Crystal & Case & Functional & Remark & Smallest-magnitude principal value of the ⁶⁹Ga hyperfine tensor [MHz] & Gallium-69 hyperfine parameter along the principal axis of second-strongest coupling [MHz] & Principal value of A(⁶⁹Ga) with the greatest magnitude [MHz] \\
\hline
gallium nitride GaN & S_N-Fe_Ga, charge 0, spin 2, about Cs symmetry, nucleus: Ga with 4 N at 1.91 to 1.97 Å, 3.23 Å from the atom with the most spin, mean of 2 alike & HSE06 & the isotropic part lacks core polarization & 10.0 & 10.8 & 12.8 \\
monoclinic Ga2O3 & Mo_Ga defect, charge 0, spin 3/2, on the Ga site with 6 O at a mean 2.00 Å, about Cs symmetry, nucleus: Ga with 4 O at 1.82 to 1.86 Å, 3.37 Å from the atom with the most spin, mean of 2 alike & HSE06 & the isotropic part lacks core polarization & 20.1 & 20.1 & 22.8 \\